Calculated properties

Calculations on Nb₂TaTe₅ (space group C222₁) with r²SCAN+rVV10 (remark: the magnetic order is undecided) yield a magnetic moment per atom of 0.00 μB/atom.

Calculations on Mo₃Ta₃C (space group P4/nmm) with r²SCAN yield a magnetic moment per atom of 0.00 μB/atom.

Calculations on MgZn2GaN3 (space group R3m) with r²SCAN yield a magnetic moment per atom of 0.00 μB/atom.

With r²SCAN+rVV10, we obtain for InMg₃LaAs₄ (space group P6₃mc) a magnetic moment per atom of 0.00 μB/atom.